amorphous gallium zinc oxide with an atomic Ga:Zn ratio of 5:1, Zn atom (neighbours O at 1.95, 1.95 and 1.97 Å; H at 1.61 Å; nearest metal Ga at 2.89 Å; 1.61 Å from the defect) at interstitial H (charge -1; as H on metal; nearest metals Zn at 1.6 Å, Ga at 1.7 Å, Ga at 3.0 Å, Ga at 3.1 Å and Ga at 3.6 Å) / LAK on r2SCAN geometries (remark: such values missed their lab check; a learned potential made the glass; usually not the lowest form at this charge) / quadrupole coupling C_Q of ⁶⁷Zn -14.3 MHz / field-gradient asymmetry η 0.80
amorphous InGaZnO4 of low density (4.75 g/cm³), mean spectrum of 8 random O atoms, defect-free, quenched sample 8, 1 eV broadening, energy scale calibrated to ZnO's measured peak / LAK with a full core hole on r2SCAN geometries (remark: such values missed their lab check; a learned potential made the glass) / onset of the O K-edge absorption (where the cross-section reaches 0.25 Mb) 531.53 eV / centroid of the O K-edge absorption (over 528 to 548 eV) 538.43 eV / peak energy of the O K-edge absorption (1st of 2 peaks) 533.5 eV / peak energy of the O K-edge absorption (2nd of 2 peaks) 537.0 eV
amorphous 1:1:4 indium-gallium-zinc oxide, O atom (bonded to 2 In and 2 Zn; 3.35 Å from the defect) at an O vacancy (charge 0; the missing O was bonded to 1 In, 1 Ga and 2 Zn; nearest metals Ga at 1.6 Å, Zn at 1.7 Å, In at 2.1 Å, Zn at 2.6 Å and Ga at 3.3 Å) / HSE06 on r2SCAN geometries (remark: such values missed their lab check; a learned potential made the glass; the sign means little, as η is near 1) / quadrupole coupling C_Q of ¹⁷O 2.32 MHz
I-substituted H:Si(100)-(2×1) (1.7 I/nm² replacing H, originally one H per dimer atom), recoil ejection of SiI from the surface, whole SiI group kicked along the outward surface normal, 3 Si–Si bonds to the surface, group's Si atom 2.28 Å below the topmost atom, 1.18 nm² cell, 0 K / r²SCAN (remark: this method missed its lab check on differences between elements' cohesive energies) / frozen-atom removal energy (to take neutral SiI far away with every atom frozen) 6.42 eV
alpha-Al2O3 (space group R-3c), Ca on Al's site next to interstitial H, charge -1, spin 1/2, about C1 symmetry, nucleus: O with 4 Al at 1.86 to 1.98 Å and 1 H at 2.06 Å, 2.06 Å from the atom with the most spin, the higher in isotropic coupling's size of 2 such / DD-PBE0 on HSE06 geometries (remark: this charge is never the stable one) / isotropic ¹⁷O hyperfine coupling a -37.9 MHz / axial ¹⁷O hyperfine coupling b (A∥ = a + 2b) -8.68 MHz / quadrupole coupling eQVzz/h of ¹⁷O 2.28 MHz / net spin on the atom (in its Voronoi cell) 0.047 electrons
amorphous gallium zinc oxide with an atomic Ga:Zn ratio of 2:1, O atom (bonded to 3 Ga and 1 Zn; 3.36 Å from the defect) at interstitial H (charge -1; as H on metal; nearest metals Ga at 1.6 Å, Zn at 1.8 Å, Ga at 3.0 Å, Ga at 3.1 Å and Ga at 3.2 Å) / r²SCAN (remark: not checked against measurements; a learned potential made the glass; usually not the lowest form at this charge; includes a lasting rearrangement of the glass; without the cell's charged background, about 0.2 eV higher per unit of positive charge; with the core hole its sign may differ) / initial-state O 1s binding-energy shift (relative to its element's mean in the defect-free film) 0.32 eV / initial-state O 1s binding-energy shift (relative to the same atom without the defect) -0.12 eV
zinc-blende-type ZnS alloyed with Cd at a cation fraction of 16.7%, σ = 0, single SQS configuration, Zn$_{40}$Cd$_8$S$_{48}$ / r2SCAN+rVV10 / volume per cation site 40.39 Å³
free-standing (111) slab of polar orthorhombic (Pca21) ZrO$_2$ with 6 cation layers, polar c axis, 1 OH⁻ and 1 H⁺ on the positive and negative faces respectively, doping 2 La_Zr and 1 O vacancy per 46 Å², dopants at the positive-face surface cation layer / PBEsol on r2SCAN+rVV10 geometries (remark: not checked against measurements) / solution energy (taking up hexagonal La2O3 and giving off monoclinic ZrO2) -1.032 eV per La
wurtzite GaN, pair made of a substitutional S impurity at the N site and a substitutional Cd impurity at the Ga site (S$_{N}$–Cd$_{Ga}$), charge 0, atom: Cd with 3 N at 2.14 to 2.15 Å and 1 S at 2.42 Å, part of the defect / PBEsol ΔSCF on r2SCAN geometries (remark: such values missed their lab check, which had only other elements) / core-level Cd 3d binding-energy shift (relative to Cd on Ga's site at charge -1) 0.74 eV
hydroxylated bixbyite In2O3(111), with 3.4 bridging OH per nm², N atom (in H3N2; bonded to 2 H and N, and to In of the surface) of the adsorbed product of the step OH* + N2H4 → NHNH2* + H2O, coverage 0.56 per nm² / HSE06 ΔSCF on r2SCAN+rVV10 geometries (remark: not checked against measurements; the product may have lower forms) / core-level N 1s binding-energy shift (relative to N bonded to 2 H and N in gaseous N2H4) -0.77 eV
a-SiOC (9 at.% C, H-free, Si$_{42}$C$_{10}$O$_{64}$ supercell), reaction Si-C + HCl → Si-Cl + H-C of one molecule with one Si-C bond, attack at Si bearing 2 O and 2 C, at one 1.97 Å bond selected for a low-energy TS, leaving C attached to 4 Si with its other bonds at 84°, 104° and 129° to this one / rev-vdW-DF2 on r2SCAN+rVV10 geometries (remark: barely checked against measurements; the glass is a bond-switching model; probably about 0.2 eV too low, to judge by coupled cluster on molecules) / transition-state energy (relative to the free gas and the empty glass) 1.19 eV / activation barrier (from the molecule's lowest state beside the bond) 1.46 eV
rutile SnO$_2$ (space group No. 136), substitutional Ag impurity at the Sn site (Ag$_{Sn}$), M$_{tot}$ = 0 μ_B at q = +1, M$_{tot}$ = 1 μ_B at q = 0 / DD-r2SCAN + one-dimensional multiphonon theory with HSE06 coupling (remark: a lower electronic state was found; from an extrapolated curve; other routes probably dominate; such values missed their lab check badly, and real capture can be far faster) / direct multiphonon capture cross-section at 300 K (electron capture at charge +1) 1.3e-22 cm²
bare m-HfO$_2$(001) surface, Si atom (bonded to N and 3 C; Si-N 1.72 Å, Si-C 1.85 to 1.93 Å) of intact adsorbed SiMe3(NHSiMe3), surface concentration Γ = 0.95 nm⁻² / r2SCAN ΔSCF on r2SCAN+rVV10 geometries (remark: not checked against measurements; the surface is metastable, as it has a lower form; at best metastable, as a reacted form is lower; a bond of the surface opens) / core-level Si 2p3/2 binding-energy shift (relative to Si bonded to N and 3 C in gaseous SiMe3(NHSiMe3)) 0.38 eV / initial-state part of the Si 2p3/2 shift (relative to Si bonded to N and 3 C in gaseous SiMe3(NHSiMe3)) 1.42 eV / final-state (screening) part of the Si 2p3/2 shift (relative to Si bonded to N and 3 C in gaseous SiMe3(NHSiMe3)) -1.04 eV
amorphous indium gallium oxide with an atomic In:Ga ratio of 1:5, Ga atom (bonded to 5 O; 3.88 Å from the defect) (the higher in shift of 2 such) at an O vacancy (charge 0; the missing O was bonded to 3 Ga; nearest metals Ga at 1.4 Å, Ga at 1.6 Å, Ga at 2.8 Å, Ga at 3.2 Å and Ga at 3.4 Å) / r²SCAN (remark: not checked against measurements; a learned potential made the glass; with the core hole its sign may differ) / initial-state Ga 1s binding-energy shift (relative to its element's mean in the defect-free film) 0.25 eV / initial-state Ga 1s binding-energy shift (relative to the same atom without the defect) 0.09 eV
3C-GaP, pair made of a substitutional Si impurity at the Ga site and a substitutional N impurity at the P site (Si$_{Ga}$–N$_{P}$), charge -1, Cs symmetry, local vibrational mode: the 2nd highest of 8 / r²SCAN / share of the mode's kinetic energy (on the defect's N) 0.91 / share of the mode's kinetic energy (on a Ga 1.96 Å from the defect's N, the higher in share of 2 such) 0.03 / share of the mode's kinetic energy (on a Ga 1.96 Å from the defect's N, the lower in share of 2 such) 0.03 / angle of the motion from a ⟨110⟩ direction (for the defect's N) 0 degrees
reaction Pt(CH3)2(cod)(g) + 25/4 O2(g) → Pt(s) + 10 CO(g) + 13/2 H2(g) + 5/2 H2O(g), cod: 1,5-cyclooctadiene / ωB97M(2) with measured sublimation enthalpies (remark: the same calculation in ωB97M-V missed its lab check) / reaction enthalpy at 298 K -18.26 eV
bare β-Ga2O3(010), Si atom (in C4H12N2Si; bonded to 2 N, and to 2 O of the surface) of reacted SiH(NMe2)3 (split into C4H12N2Si (on Ga and O), H (on Ga) and C2H6N (on Ga)), coverage 0.73 per nm² / r2SCAN on r2SCAN+rVV10 geometries (remark: the surface is metastable, as it has a lower form; other products may be lower) / Bader charge of Si (ground state) 3.11 e / Bader charge of Si (with the core hole, counting its charge) 3.15 e / adsorbate's gain of Bader electrons with the core hole (which overstates the charge transfer) 0.43
F⁻-induced Si-Ge bond rupture with NH$_4$⁺ present in the SiH$_2$(GeH$_3$)-GeH$_3$ cluster model of SiGe in aqueous media, associative reaction path, 1 M etchant as a preformed complex, 3 added explicit waters / LC-ωPBE-D3(BJ)/SMD//B3LYP-D4 (remark: this method missed its lab check; the change with temperature is unreliable; ωB97M-V's barriers for Ge and SiGe are far above those from measured etch rates) / log10 of the Eyring rate per bond in s⁻¹ (80 °C, 1 mol/L of preassociated etchant) -3.6
reaction ZrCpCl* → Zr(Cp)* + Cl* on Si-terminated ZrSi2(021) (axes c < a < b) / harmonic transition-state theory on r2SCAN+rVV10//rev-vdW-DF2 (remark: the same calculation in rev-vdW-DF2 missed its lab check on barriers) / log10 of the forward rate constant in s⁻¹ (200 °C) 5.5 / log10 of the forward rate constant in s⁻¹ (300 °C) 6.8 / log10 of the forward rate constant in s⁻¹ (400 °C) 7.7 / log10 of the backward rate constant in s⁻¹ (300 °C, per site at unit coverages) 4.8
CuAu-I ordered In$_{0.5}$Ga$_{0.5}$As, pair made of a Ga vacancy defect and a substitutional Si impurity at the In site (v$_{Ga}$–Si$_{In}$), In and Ga in alternate (001) planes (the real alloy is mostly random), charge -2, C1 symmetry, local vibrational mode: the 3rd highest of 3 / RPBE at r2SCAN's lattice / harmonic wavenumber (64-site cell, one k-point) 339 cm-1
ZnF$_2$(101) surface, reaction Zn* + 2 F* + 2 Al(CH3)3(g) → Zn vacancy + Zn(CH3)2(g) + 2 AlF(CH3)2(g) at a top Zn atom (originally bonded to 5 F), lateral cell area of 1.32 nm² / r2SCAN+rVV10 (remark: this method missed its lab check on which materials etch) / overall reaction energy per atom removed 1.18 eV
an N vacancy near the interface of Si4O5N2 on Si(001), 3.0 Å into the amorphous Si4O5N2 from interface 2, at a site bonded to 3 Si / r²SCAN (remark: one site in one model; the defect moves or rebonds away from this site; its rebonding leaves an atom further out short of a bond; the same calculation in HSE06 missed its lab check) / transition level above valence band of Si (+1/0) 0.20 eV / transition level above valence band of Si (0/-1) 0.37 eV
amorphous SiO$_2$ with 4.1 OH/nm², band of the Si-O stretch of O bonded to Hf and Si (mixed with the bend of OH bonded to Si; motion of the slab's own bonds; the lower in wavenumber of 2 such; 2 modes per cell) at the reacting site after the step O-H* + O-Hf(NEtMe)3* → (O)2Hf(NEtMe)2* + HNEtMe (earlier: Hf(NEtMe)4 binds at O-H and loses NEtMe as HNEtMe), lateral cell size 1.5 nm² / GGA-PBEsol (remark: such values missed their lab check in r2SCAN+rVV10; one small patch, and a learned potential made the glass; the product may have lower forms) / harmonic wavenumber (intensity-weighted mean) 937 cm-1
gas-phase protolysis Ti(N(CH3)2)2Cl2 + CH3OH → Ti(N(CH3)2)(CH3O)Cl2 + HN(CH3)2 / transition-state theory with Eckart tunneling on ωB97M-V//ωB97X-D3(BJ) (remark: this method missed its lab check on rates; overstated, as the saddle lies below the reactants) / log10 of the reaction probability per collision (100 °C, high-pressure limit) -5.8 / log10 of the reaction probability per collision (200 °C, high-pressure limit) -5.8 / log10 of the reaction probability per collision (300 °C, high-pressure limit) -5.8 / log10 of the reaction probability per collision (400 °C, high-pressure limit) -5.8
bare rutile TiO2(110), surface Ti atom (bonded to 5 O, and to Cl of the adsorbate; 1.3 Å below the adsorbate-free surface's top heavy atom; one of 3 alike) beside the adsorbed product of the step TiCl4 → TiCl3* + Cl*, coverage 0.87 per nm² / r2SCAN on r2SCAN+rVV10 geometries (remark: the product may have lower forms; less sure, as electrons probably drifted into a level that the hole pulls down) / Bader charge of Ti (with the core hole, counting its charge) 2.08 e
2H-AlN, pair made of a substitutional Mg impurity at the Al site and a substitutional Ga impurity at the Al site (Mg$_{Al}$–Ga$_{Al}$), charge 0, spin 1/2, about Cs symmetry, nucleus: Ga with 4 N at 1.92 to 1.96 Å, part of the defect, 1.96 Å from the atom with the most spin / HSE (remark: the isotropic part lacks core polarization) / principal ⁶⁹Ga hyperfine value (smallest in size) -91.0 MHz / principal ⁶⁹Ga hyperfine value (middle in size) -97.9 MHz / principal ⁶⁹Ga hyperfine value (largest in size) -98.0 MHz
MoO$_2$Br$_2$ on Si-terminated tetragonal MoSi$_2$(112) in the presence of preadsorbed molybdenum (19.4 × 10¹⁴ atoms/cm²), simulation cell of 1.24 nm² in the surface plane / r2SCAN+rVV10//rev-vdW-DF2 (remark: the same calculation in rev-vdW-DF2 missed its lab check on clean surfaces; the surface itself rearranges; an adsorbed state may be short-lived; it may split as it lands) / adsorption energy (negative if bound) -8.42 eV
P on a Si site at the Si-terminated CoSi$_2$(111)/N-terminated wurtzite AlN(000$\bar{1}$) coincidence interface, solute coverage 1 atom per 1.10 nm², 9:13 coincidence cell, 13.9° rotation, AlN strained 0.7% and 0.7% / r²SCAN (remark: not checked against measurements; an idealized interface, with no sites tried inside the AlN) / segregation energy from a substitutional site in bulk CoSi2 (negative if bound) (most stable site) -0.18 eV
surface step Al(C$_2$H$_5$)$_3$(ads) → Al(C$_2$H$_5$)$_2$(ads) + C$_2$H$_5$(ads) on Al/Ir-terminated IrAl(110) with a preadsorbed PF$_3$ coverage of 2.9 nm⁻², simulation cell of 1.02 nm² in the surface plane / optB88-vdW//rev-vdW-DF2 (remark: the same calculation in rev-vdW-DF2 missed its lab check on clean surfaces' barriers; a bond is so stretched that an adsorbate may be little more than its pieces; an adsorbed state may be short-lived; it may split as it lands; the barrier may be far too high, as the path may not begin at the reactant's lowest pose; the saddle has no imaginary mode on a rigid slab) / activation barrier from the adsorbed reactant 0.36 eV
RuTi (space group No. 221), substitutional Ag impurity at the Ru site (Ag$_{Ru}$), Δμ$_i$ ≤ 0 and vacancy E$_f$ ≥ 0 as the only bounds on the rich limits, no limits from other compounds / PBEsol on r2SCAN geometries (remark: not checked against measurements) / solution energy (Ru-rich, Ag from bulk Ag) 2.34 eV / solution energy (Ti-rich, Ag from bulk Ag) 0.83 eV
La-for-Hf substitution in a monoclinic HfO$_2$(010) stack with TiN(001) electrodes on both sides and 3.7 extra O per nm², interface #1, 5.9 Å from the electrode's outermost atomic layer, in the monoclinic phase of HfO$_2$, CN = 7 (O), 9.4×10¹³/cm² / r²SCAN (remark: one site in one model; not checked against measurements) / formation energy at the electrode's Fermi level (against double hcp La and hcp Hf) 1.77 eV
Pb-doped β-Ga$_2$O$_3$ (C2/m, 4.17% of Ga sites substituted, 1.6×10²¹ cm⁻³), neutral dopants periodically arranged on C$_s$ sites with 6-fold oxygen coordination, undoped lattice constants from r2SCAN, SOC omitted / r²SCAN (remark: not checked against measurements; another form is close in energy, and other methods may prefer it; its carriers are neither clearly free nor bound) / calculated mean energy of the majority-spin Pb s level in the gap (above the valence band edge) 2.31 eV / calculated bottom of the majority-spin Pb s level in the gap (above the valence band edge) 2.04 eV / calculated top of the majority-spin Pb s level in the gap (above the valence band edge) 2.41 eV / filling of the majority-spin Pb s level in the gap 98 % / share on Pb of the majority-spin Pb s level in the gap 37 %